Computed values

rev-vdW-DF2 gives an antiparallel bilayer of GaSe-type AlSe on HfSe2 midway between AbC AccA and AbC BaaB stacking (stacking notation starts at the bottom, capitals mark anions, common in-plane lattice imposed on the layers) (remark: not checked against measurements) an electrostatic potential step Δφ across the slab (vacuum above minus below) of 66.7 mV.
optB86b-vdW gives a bilayer of GaSe-type Ga2SSe (S-Ga-Ga-Se from the bottom) on GaSe midway between AbbA BccB and AbbA CaaC stacking (stacking notation starts at the bottom, capitals mark anions, common in-plane lattice imposed on the layers) (remark: not checked against measurements) an electrostatic potential step Δφ across the slab (vacuum above minus below) of 249.2 mV.
optB86b-vdW predicts that a bilayer of GaSe-type GaInS2 (S-In-Ga-S from the bottom) on PtSe2 in AbC CaaC stacking (stacking notation starts at the bottom, capitals mark anions, common in-plane lattice imposed on the layers) (remark: not checked against measurements) has an electrostatic potential step Δφ across the slab (vacuum above minus below) of 336.4 mV.
optB86b-vdW predicts that a vertically stacked bilayer of PtSSe over SnS2 (PtSSe ordered Se-Pt-S from below) in AbC AbC stacking (stacking notation starts at the bottom, capitals mark anions, common in-plane lattice imposed on the layers) (remark: not checked against measurements) has an electrostatic potential step Δφ across the slab (vacuum above minus below) of -739.4 mV, an interlayer shear mode (SM) frequency for rigid layers of 19.5 cm⁻¹ and an ω_LBM (rigid layers) of 27.1 cm⁻¹.
HSE06-D3(BJ) on r2SCAN+rVV10 geometries predicts that a bilayer of GaSe-type Ga2SeTe (Se-Ga-Ga-Te from the bottom) on SnSe2 in AbC BaaB stacking (stacking notation starts at the bottom, capitals mark anions, common in-plane lattice imposed on the layers) (remark: not checked against measurements) has an electrostatic potential step Δφ across the slab (vacuum above minus below) of 341.1 mV.
optB86b-vdW gives single-layer CdCl2 stacked on single-layer GaSe in the parallel AbbA CaB arrangement (stacking notation starts at the bottom, capitals mark anions, common in-plane lattice imposed on the layers) (remark: not checked against measurements) an electrostatic potential step Δφ across the slab (vacuum above minus below) of 48.2 mV, an interlayer shear mode (SM) frequency for rigid layers of 14.9 cm⁻¹ and an ω_LBM (rigid layers) of 28.3 cm⁻¹.
HSE06-D3(BJ) on r2SCAN+rVV10 geometries gives a bilayer of GaSe-type Ga2SSe (S-Ga-Ga-Se from the bottom) on GaS midway between AbbA BccB and AbbA CaaC stacking (stacking notation starts at the bottom, capitals mark anions, common in-plane lattice imposed on the layers) (remark: not checked against measurements) an electrostatic potential step Δφ across the slab (vacuum above minus below) of 211.9 mV.
rev-vdW-DF2 gives a bilayer of HfSSe (S-Hf-Se from the bottom) on SnS2 midway between AbC AcB and AbC BaC stacking (sites lettered from the bottom, anions in capitals, strained to a common lattice) (remark: not checked against measurements) an electrostatic potential step Δφ across the slab (vacuum above minus below) of 9.2 mV.
HSE06-D3(BJ) on r2SCAN+rVV10 geometries predicts that an AbbA CbA PtSSe/GaS bilayer, PtSSe on top with its Se plane facing GaS, then Pt, then S (stacking notation starts at the bottom, capitals mark anions, common in-plane lattice imposed on the layers) (remark: not checked against measurements) has an electrostatic potential step Δφ across the slab (vacuum above minus below) of -873.4 mV.
optB86b-vdW gives an antiparallel bilayer of H-WTe2 on HfS2 in AbC AcA stacking (stacking notation starts at the bottom, capitals mark anions, common in-plane lattice imposed on the layers) (remark: not checked against measurements; rough, as the gap is nearly or fully closed) an electrostatic potential step Δφ across the slab (vacuum above minus below) of 459.3 mV, an interlayer shear mode (SM) frequency for rigid layers of 16.0 cm⁻¹ and an ω_LBM (rigid layers) of 28.7 cm⁻¹.
r2SCAN+rVV10 predicts that a bilayer of BiTeI (Te-Bi-I from the bottom) in AbC AbC stacking (stacking order: bottom → top, anions: uppercase) (remark: not checked against measurements) has an electrostatic potential step Δφ across the slab (vacuum above minus below) of -818.7 mV and a bottom-to-top interlayer electron transfer Δn of 1.56 ×10¹² cm⁻².
optB86b-vdW gives SnSSe (S-Sn-Se from the top) on GaSe in the AbbA BaC stacking (stacking notation starts at the bottom, capitals mark anions, common in-plane lattice imposed on the layers) (remark: not checked against measurements) an electrostatic potential step Δφ across the slab (vacuum above minus below) of -424.7 mV, an interlayer shear mode (SM) frequency for rigid layers of 14.4 cm⁻¹ and an ω_LBM (rigid layers) of 27.4 cm⁻¹.
optB86b-vdW gives a bilayer of HfSSe (S-Hf-Se from the bottom) in AbC BcA stacking (sites lettered from the bottom, anions in capitals) (remark: not checked against measurements) an electrostatic potential step Δφ across the slab (vacuum above minus below) of -48.9 mV, an interlayer shear mode (SM) frequency for rigid layers of 9.5 cm⁻¹ and an ω_LBM (rigid layers) of 27.9 cm⁻¹.
HSE06-D3(BJ) on r2SCAN+rVV10 geometries gives a bilayer of BiTeBr (Br-Bi-Te from the bottom) on BiTeBr (Te-Bi-Br from the bottom) in AbC AcB stacking (stacking order: bottom → top, anions: uppercase) (remark: not checked against measurements) an electrostatic potential step Δφ across the slab (vacuum above minus below) of -16.5 mV.